Calculated properties

* Fe2TlSe2 (space group I4/mmm), Co_Fe defect, on 1 of 10 sublattice sites: r2SCAN (remark: doubtful: the cells may differ in a second way, such as a distortion that only some of them made, so their differences needn't come from the stated change) substitutional energy -0.22 eV
* Cd2Zn6S5Te3 (space group P3m1), Cu substituting for Zn (site 5 of 6), 1 in 18: SevenNet-l3i5+D3(BJ) (machine-learned potential) substitutional energy 0.93 eV
* TaMo3Se8 (space group Pmm2), P_Se defect (site 3 of 4), on 1 of 16 sublattice sites: r2SCAN (remark: doubtful: it includes the strain energy of another functional's geometry) substitutional energy 1.32 eV
* ordered In0.5Al0.5N (space group Cm), B_Al defect (site 2 of 3), on 1 of 8 sublattice sites: r²SCAN+rVV10 (remark: doubtful: the cell isn't fully relaxed) substitutional energy 1.84 eV
* Sr5Pb3F (space group Fmmm), As_Pb defect (9-fold site), on 1 of 12 sublattice sites: PET-OMAD-S (machine-learned potential) substitutional energy -1.20 eV
* MoAl5 (space group P6322), W substituting for Mo, 1 in 6: MACE-MPA-0 (machine-learned potential) substitutional energy 0.53 eV
* Y4C2Te (space group P21/m), Se_Te defect, on 1 of 4 sublattice sites: LDA (remark: doubtful: it includes the strain energy of another functional's geometry) substitutional energy -0.79 eV
* GeGa4Se7 (space group Pc), As_Se defect (site 2 of 7), on 1 of 28 sublattice sites: SevenNet-l3i5 (machine-learned potential) substitutional energy 0.89 eV
* PdAl (space group P213), Zn substituting for Pd, 1 in 16: PBEsol (remark: doubtful) substitutional energy 1.38 eV
* chalcopyrite cadmium silicon arsenide (space group I-42d), Ni_Si defect, on 1 of 10 sublattice sites: HSE06 (remark: doubtful: it includes the strain energy of another functional's geometry) substitutional energy 2.07 eV
* Pd7GaAs2 (space group I4/mmm), Pb_Ga defect, on 1 of 5 sublattice sites: PBEsol substitutional energy 1.01 eV
* ordered In0.25Ga0.75P0.75Sb0.25 (space group Pmm2), As_Sb defect, on 1 of 4 sublattice sites: r2SCAN substitutional energy -0.70 eV
* monoclinic tungsten diphosphide, Nb_W defect, on 1 of 12 sublattice sites: r2SCAN substitutional energy -1.02 eV
* ordered AlAs0.375Sb0.625 (space group Pm), P_Sb defect (site 2 of 4), on 1 of 20 sublattice sites: PBEsol (remark: doubtful: the cell isn't fully relaxed) substitutional energy -0.67 eV
* SrMg2I6, Br_I defect (next to 2 Mg and 1 Sr) in a sheet, on 1 of 18 sublattice sites: SCAN (remark: doubtful: it includes the strain energy of another functional's geometry) substitutional energy -0.60 eV
* Zr3AlS (space group Cmcm), Hf_Zr defect (15-fold site), on 1 of 18 sublattice sites: r²SCAN+SOC (remark: doubtful: it includes the strain energy of another functional's geometry) substitutional energy 0.26 eV
* lithium niobite (space group P63/mmc), Ru_Li defect, on 1 of 8 sublattice sites: PET-OMat-S (machine-learned potential) substitutional energy 6.96 eV
* LaCu4Ga6 (space group P-6m2), Si_Ga defect (12-fold site), on 1 of 18 sublattice sites: r2SCAN substitutional energy 0.60 eV
* barium metaniobate (space group Pbam), Ir_Nb defect, on 1 of 8 sublattice sites: vdW-DF2 (remark: doubtful: it includes the strain energy of another functional's geometry) substitutional energy 8.71 eV
* copper(I) tetracyanoborate (space group P-43m), Pt_Cu defect, on 1 of 4 sublattice sites: r2SCAN substitutional energy 2.65 eV
* hexagonal mercury(II) oxide, Fe_Hg defect, on 1 of 12 sublattice sites: BEEF-vdW (remark: doubtful: it includes the strain energy of another functional's geometry) substitutional energy -1.47 eV
* t-zirconium dioxide, Re_Zr defect, on 1 of 16 sublattice sites: MS-PBEl (remark: doubtful: it includes the strain energy of another functional's geometry) substitutional energy 9.07 eV
* Magnéli phase Ti6O11 (space group P-1), F substituting for O (site 1 of 11), 1 in 22: r²SCAN+D3(BJ)-ATM (remark: doubtful: it includes the strain energy of another functional's geometry) substitutional energy 0.41 eV
* ordered Ga0.75Al0.25P (space group I-42m), Sn_P defect, on 1 of 16 sublattice sites: revTPSS (remark: doubtful: it includes the strain energy of another functional's geometry) substitutional energy 2.22 eV